Calculated properties

* Pd5 cluster adsorbed on the bare theta-TaN(0001) surface with Ta termination, most favorable lying-down configuration: GGA-PBEsol shortest Pd-Pd distance in the cluster 2.88 angstrom, min. distance to a surface tantalum atom 2.57 angstrom, net atomic charge summed over the cluster, Bader method -3.30 e, net spin magnetisation of the cluster by Hirshfeld partitioning 0.0 Bohr magnetons, cluster adhesion energy referenced to the unrelaxed gas-phase cluster in its supported shape (positive means bound) 23.40 eV
* palladium cluster (n = 5) on a monolayer WSe2 support, most favorable lying-down configuration: r2SCAN+rVV10 shortest Pd-Pd distance in the cluster 2.70 angstrom, min. distance to a surface selenium atom 2.38 angstrom, net atomic charge summed over the cluster, Bader method -0.06 e, net spin magnetisation of the cluster by Hirshfeld partitioning 0.0 Bohr magnetons, cluster adhesion energy referenced to the unrelaxed gas-phase cluster in its supported shape (positive means bound) 5.07 eV